Calculated properties

We ran r²SCAN+rVV10 on a (100)-oriented surface of Sb2Th [P4/nmm] (4.4 Å film) and found that its work function is 5.12 eV.
We ran revTPSS on As3Ga4In4P5 [Amm2] and found that its electron effective mass is 0.05 m_e.
When a (100)-oriented surface of Cr2N2NbW [P4/nmm] (9.0 Å film) is calculated with DFT-r2SCAN (remark: doubtful), the work function is 4.21 eV.
When C4Mo3Si [P-43m] is calculated with DFT-PBE, the density is 6.123 g/cm³, the mean distance to the nearest neighbour is 1.945 Å, the lattice constant a is 4.621 Å, the mean distance from Si to its 4 nearest neighbours is 1.886 Å and the mean distance from Mo to its 4 nearest neighbours is 2.042 Å.
We ran DFT-r2SCAN on the point defect Na(Nb)[0] in KNaNbO6Sb [F-43m] (40-atom cell) and found that its mean outward shift of the defect site's first shell of neighbours is 0.096 Å and its largest shift of a host atom is 0.345 Å.
We ran LAK on a 2D sheet of Pt2S2Se4Sn and found that its electron affinity is 4.31 eV.
When the point defect Hf(Ta) in Cr4NbTa [F-43m] (1 in 4) is calculated with PET-OMAD-S (machine-learned potential), the substitution energy is 0.07 eV.
When the point defect Sn(Nb) (site 1 of 5) in N6Nb5Ta [Cm] (1 in 15) is calculated with DFT-r2SCAN, the density of states within about 0.4 eV of the Fermi level is 0.229 states/eV per atom.
When AlCuTe2 [R3m] is calculated with DFT-PBEsol, the lattice constant a is 4.255 Å and the lattice constant c is 20.63 Å.
We ran DFT (LDA) on a (0001)-oriented surface of TiW2 [P-3m1] (13.7 Å film) (remark: doubtful: it includes the strain energy of another functional's geometry) and found that its surface energy is 4.23 J/m2.
We ran DFT-r2SCAN on a (10-10)-oriented surface of C2TaY [R-3m] (3.8 Å film) and found that its density of states within about 0.2 eV of the Fermi level is 0.669 states/eV per atom.
In experiments on AlO3Sc (perovskite, Pnma), the shear modulus is 140 GPa (isotropic aggregate value). We ran rigid-ion Morse (force field) on AlO3Sc [R3c] and found that its shear modulus (Hill average) is 106.2 GPa, its Young's modulus (Hill average) is 272.8 GPa, its elastic constant C11 is 408.1 GPa, its elastic constant C12 is 170.7 GPa, its elastic constant C13 is 119.4 GPa and its elastic constant C33 is 302.4 GPa.
We ran MACE-MPA-0 (machine-learned potential) on the point defect C(N)[0] (site 5 of 5) in CHf3N5Zr3 [Cm] (36-atom cell, from the pure elements) and found that its formation energy is 1.57 eV.
When ZrO2 (tetragonal, P42/nmc) is measured, the smallest direct gap is 5.87 eV (film, nanostructure, 5 nm layers in Al2O3 nanolaminate, Al2O3 absorption subtracted, optical transmission and reflection). When the (100) surface of ZrO2 [P42/nmc] (5.4 Å film) is calculated with PBE0@PBE, the theoretical smallest direct gap is 5.261 eV.
When the point defect Rh(Pt)[0] in O4PtRh [Cmmm] (24-atom cell) is calculated with DFT-PBEsol, the density of states within about 0.4 eV of the Fermi level is 0.567 states/eV per atom.
We ran DFT (LDA) on a (10-10)-oriented surface of BCNb2Ta2 [P-3m1] (10.8 Å film) and found that its density of states within about 0.2 eV of the Fermi level is 0.722 states/eV per atom.